Simulation summary

With HSE06 on r2SCAN geometries, we obtain for an O atom (neighbours Zn at 1.88 Å (which has 4 O), Zn at 1.99 Å (5 O), In at 2.09 Å (6 O), In at 2.21 Å (6 O); 2.34 Å from the defect) at interstitial H (charge 0; as H on metal; nearest metals Zn at 1.8 Å, Ga at 2.0 Å, Zn at 2.7 Å, In at 3.1 Å and Ga at 3.1 Å) in amorphous InGaZnO4 quenched at 270 K/ps (remark: a learned potential made the glass; the structure isn't a minimum in HSE06; this form is never the stable one in HSE06) a Fermi contact coupling A_iso of ¹⁷O of -30.2 MHz, a principal ¹⁷O HFCC (smallest in magnitude) of -12.6 MHz, an intermediate-magnitude principal value of the ¹⁷O hyperfine tensor of -12.8 MHz and a largest-magnitude principal value of the ¹⁷O hyperfine tensor of -65.2 MHz.